We ran DFT (PBE) on In2AlAs3 (I-4m2) and found that its bulk modulus K is 54 GPa. When tetragonal LaSc2S4Br (P4/mmm, #123) is calculated with DFT (PBE), the bulk modulus K is 54 GPa. When defect chalcopyrite cadmium gallium telluride is calculated with DFT (PBE), the bulk modulus K is 25 GPa. We ran PET-OMat-S (machine-learned potential) on Ru4GeSi3 (R3) and found that its bulk modulus K is 187 GPa. We ran DFT (PBEsol) on tetragonal intermetallic CoNiCu (I4mm, #107) and found that its bulk modulus K is 205 GPa. We ran GFN1-xTB (tight binding) on cubic Ge7C (P-43m, #215) and found that its bulk modulus K is 84 GPa. When wurtzite indium nitride is calculated with PET-OMat-S (machine-learned potential), the bulk modulus K is 119 GPa. Experimentally, InN (P63mc) has a bulk modulus of 139 GPa (wurtzite, X-ray). When wurtzite SiGe is calculated with GFN1-xTB (tight binding), the bulk modulus K is 76 GPa. We ran DFT (PBEsol) on orthorhombic HfGeSi2O8 (Cmm2, #35) and found that its bulk modulus K is 253 GPa. When cubic lead hafnium ruthenium oxide Pb2HfRuO6 (Fm-3m, #225) is calculated with MACE-MPA-0 (machine-learned potential), the bulk modulus K is 165 GPa. When TiWZn6 (P4/mmm) is calculated with PET-OMat-S (machine-learned potential), the bulk modulus K is 116 GPa. When monoclinic Cd2Zn2SSe3 (Pm, #6) is calculated with SevenNet-l3i5 (machine-learned potential), the bulk modulus K is 51 GPa. We ran SevenNet-l3i5 (machine-learned potential) on monoclinic potassium lead tin oxide K2PbSnO3 (C2, #5) and found that its bulk modulus K is 19 GPa. We ran SevenNet-0 (machine-learned potential) on Mg2SSe (R3m) and found that its bulk modulus K is 49 GPa. When tetragonal AlB2P2As (I-4m2, #119) is calculated with DFT (PBE), the bulk modulus K is 115 GPa. When trigonal cadmium zinc selenide Cd7ZnSe8 (P3m1, #156) is calculated with PET-OMat-S (machine-learned potential), the bulk modulus K is 46 GPa. When rhombohedral ZnMnSSe (R3m, #160) is calculated with PET-OMat-S (machine-learned potential), the bulk modulus K is 69 GPa. When orthorhombic tungsten molybdenum sulfide WMo3S8 (Pmm2, #25) is calculated with PET-OMat-S+D3(BJ) (machine-learned potential), the bulk modulus K is 59 GPa. When rhombohedral Sn4S7Se (R3m, #160) is calculated with MACE-MPA-0 (machine-learned potential), the bulk modulus K is 39 GPa. When B1 yttrium phosphide is calculated with DFT (PBE), the bulk modulus K is 86 GPa. We ran DFT (PBE) on hexagonal titanium aluminum nitride Ti2AlN3 (P6_3mc, #186) and found that its bulk modulus K is 191 GPa. When tetragonal MoSiC2 (P-4m2, #115) is calculated with PET-MAD-S 1.6 (machine-learned potential), the bulk modulus K is 192 GPa. We ran GFN1-xTB (tight binding) on cubic Ga4As3N (P-43m, #215) and found that its bulk modulus K is 64 GPa. When Al3P2As (Imm2) is calculated with DFT (PBEsol), the bulk modulus K is 82 GPa.